[LDA] V3WRe5Al in I4/mmm, (102) surface: surface formation energy = 3.74 J/m²